Simulation summary

| Compound | Symmetry | System | expt. | Method | Remark | e-ph coupling constant | Electron mean free path at room temperature [nm] |
|---|---|---|---|---|---|---|---|
| cubic CoRhV6 | Pm-3 | - | - | DFT (r2SCAN) | - | 0.262 | 6.146 |
| TiGe2 | Fddd | on the lattice of TiSi2 | - | DFT (PBEsol) | - | 0.227 | 15.01 |
| cubic NbW3 | Pm-3n | - | - | DFT (PBEsol) | - | 0.696 | 3.828 |
| Ba2In3Sn | Cm | - | - | DFT (PBEsol) | doubtful: this method may have relaxed the cell to another structure than the given one | 0.662 | 3.376 |
| tetragonal In | I4/mmm | +3% (100) biaxial strain, out-of-plane dimension fixed | unstrained In (I4/mmm): electron–phonon coupling constant = 0.805 (tunnelling) | DFT (PBEsol) | - | 1.185 | 7.079 |
| orthorhombic NbSnTi2 | Ama2 | keeping the Ti2VSn lattice | - | DFT (r2SCAN) | doubtful | 1.278 | 1.003 |
| cubic Pt7Zr | Fm-3m | - | - | DFT (r2SCAN) | - | 0.374 | 5.722 |
| orthorhombic AgAu3 | Pmm2 | - | - | DFT (r2SCAN) | - | 0.226 | 26.29 |
| tetragonal CuMoTi | P4/nmm | +1.5% (100) biaxial strain | - | DFT (r2SCAN) | - | 0.259 | 9.817 |
| monoclinic CN2Ta3 | Cm | - | - | DFT (PBEsol) | - | 0.305 | 6.371 |
| cubic InLi2Pd | F-43m | - | - | DFT (r2SCAN) | - | 0.398 | 11.28 |
| orthorhombic AgAl2Ru2Ti | Cmmm | keeping the TiRu2RhAl2 lattice | - | DFT (r2SCAN) | - | 0.325 | 7.292 |